First-principles data

crystal	space group	functional	remark	top optical phonon [cm⁻¹]
AuCu3-type ScIn3	No. 221	DFT-PBEsol	without LO-TO splitting	191
N1 V1 W1	No. 129	PET-MAD-S 1.6 (machine-learned potential)	without LO-TO splitting	554